With DFT (r2SCAN), we obtain for monoclinic K2BiSbS2Te2 [No. 6] (superlattice with a 1 + 1 repeat) an electron effective mass m* of 0.21 m_0.